formula; symmetry; theory; result
RhCu6Ag2; Imm2; r²SCAN; mean separation ⟨d⟩ between silver and its 12 closest neighbors 2.673 angstrom
Nb4CoAg2; Cmmm; r²SCAN; mean separation ⟨d⟩ between silver and its 12 closest neighbors 2.806 angstrom
AgAuCu12Ga2; Imm2; GGA-PBEsol; mean separation ⟨d⟩ between silver and its 12 closest neighbors 2.615 angstrom
Rh4Cu2Ag3; Immm; r²SCAN; mean separation ⟨d⟩ between silver and its 12 closest neighbors 2.750 angstrom
AuCu₄Ag₂In₂; C2/m, monoclinic; r²SCAN; "mean separation ⟨d⟩ between silver and its 12 closest neighbors 2.838 angstrom; mean separation ⟨d⟩ between copper and its 12 closest neighbors 2.817 angstrom"
TaAg3Pt; Cm; r²SCAN; "mean separation ⟨d⟩ between silver and its 12 closest neighbors 2.883 angstrom; mean separation ⟨d⟩ between platinum and its 12 closest neighbors 2.876 angstrom"